First-principles data

With harmonic transition-state theory on RPBE//rev-vdW-DF2, we obtain for the reaction Rh(C2H4)2(Cp)* → Rh(C2H4)(Cp)* + C2H4* on Si-terminated MnP-type RhSi(011) (axes b < a < c) (remark: the reactant is unbound in this method, so this means little) a log10 kf(200 °C) in s⁻¹ of 8.9, a log10 kf(300 °C) in s⁻¹ of 9.9 and a log10 kf(400 °C) in s⁻¹ of 10.6.
With rev-vdW-DF2, we obtain for an adlayer of CH3C on Al-terminated Al3Ta(110) (1.4 nm² cell) a work function Φ at 5.7 nm⁻² of 3.82 eV.
Calculations on an unsupported 8-cation-layer HfO2 (-101) slab cleaved from the monoclinic P21/c phase (with 4 adsorbed H2O per face in a 35 Å² surface unit cell) with one-shot HSE06 on r²SCAN+rVV10 orbitals and geometries (remark: this method missed its lab check; some molecules are loosely bound and turn easily; sensitive to the arrangement of H; the k-mesh can miss a band edge) yield an ionisation energy from the bulk band edge (mean of both faces) of 6.83 eV.
Calculations on an O atom (bonded to 1 In and 2 Ga; 3.91 Å from the defect) at an O vacancy holding two H (charge +2; as one H on metal and a hydroxyl; the missing O was bonded to 1 Ga and 3 Zn; nearest metals Zn at 1.8 Å, Zn at 1.9 Å, Zn at 2.1 Å, Ga at 2.4 Å and In at 3.4 Å) in amorphous indium gallium zinc oxide with an atomic ratio of In:Ga:Zn = 1:2:1 with r²SCAN (remark: such values missed their lab check; a learned potential made the glass) yield a ¹⁷O QCC (C_Q) of 4.47 MHz and a ηQ of 0.49.